{"compound": "NbF5/hydroxylated α-Al2O3(0001), bridging OH density 15.3 nm⁻²", "system": "coverage 0.73 per nm², intact", "method": "rev-vdW-DF2//r2SCAN+rVV10", "remark": "not checked against measurements; counts from the monomer, though the vapour can be largely dimers; a bond of the surface opens", "adsorption energy (negative if bound) [eV]": -1.57}
{"compound": "atomic F adsorbed on bare 4H-SiC(11-20)", "system": "coverage 0.93 per nm²", "method": "HSE06-D3//r2SCAN+rVV10", "remark": "the same calculation in r2SCAN+rVV10 missed its lab check", "adsorption energy (negative if bound) [eV]": -5.21, "energy of adsorption from half an isolated F2 molecule [eV]": -4.44}
{"compound": "H2S adsorbed on aminated monoclinic HfO2(001), with 3.8 bridging NH2 and 3.8 bridging OH per nm²", "system": "coverage 0.95 per nm², intact", "method": "ωB97M-V//r2SCAN+rVV10", "remark": "not checked against measurements; the surface is metastable, as it has a lower form", "adsorption energy (negative if bound) [eV]": -0.50}
{"compound": "CF3COOH on dehydrated amorphous SiO2 with strained, exposed Si and 1.4 free OH/nm²", "system": "coverage 0.69 per nm², intact", "method": "ωB97M-V//r2SCAN+rVV10", "remark": "the same calculation in r2SCAN+rVV10 missed its lab check; one small patch, and a learned potential made the glass; the surface is metastable, as it has a lower form; at best metastable, as a reacted form is lower in r2SCAN+rVV10", "adsorption energy (negative if bound) [eV]": -0.95}
{"compound": "HNMe2 adsorbed on bare cubic TaN(100), distorted", "system": "coverage 0.65 per nm², intact", "method": "rev-vdW-DF2", "remark": "the same calculation in r2SCAN+rVV10 missed its lab check; the thin slab distorts; the surface is metastable, as it has a lower form", "adsorption energy (negative if bound) [eV]": -1.45}
{"compound": "POF3 adsorbed on Ir(111)", "method": "RPBE//rev-vdW-DF2", "remark": "the same calculation in rev-vdW-DF2 missed its lab check", "adsorption energy E_ads (negative = bound) [eV]": 0.57, "formation energy referenced to gas-phase H2O, PH3, HF and H2 [eV]": -0.65}
{"compound": "NH3 adsorbed at the bare (10-10) face of β-Si3N4", "system": "coverage 0.76 per nm², intact", "method": "rev-vdW-DF2//r2SCAN+rVV10", "remark": "not checked against measurements", "adsorption energy (negative if bound) [eV]": -2.04}
{"compound": "TaF5 adsorbed on a free monolayer of MoS2", "system": "coverage 0.72 per nm², intact", "method": "r2SCAN+rVV10", "remark": "not checked against measurements; counts from the monomer, though the vapour can be largely dimers", "adsorption energy (negative if bound) [eV]": -0.53}